{"compound": "Y3InAlN5", "space_group": "R3m, #160", "system": "at the lattice parameters of Sc3InAlN5", "method": "r2SCAN", "CBM effective mass [m_0]": 0.39}
{"compound": "Zn4SnSiO8", "space_group": "P3m1, #156", "method": "BLYP+D3", "volume [Å³/atom]": 12}
{"compound": "MoW6Al", "space_group": "P4/mmm, #123", "method": "HSE06", "electronic density of states near the Fermi level (within about 0.2 eV) [states/eV per atom]": 0.385}
{"compound": "TiMoMgC", "space_group": "P63mc, #186", "system": "at the lattice parameters of TiMoInC", "method": "r²SCAN+SOC", "electronic density of states near the Fermi level (within about 0.2 eV) [states/eV per atom]": 0.678}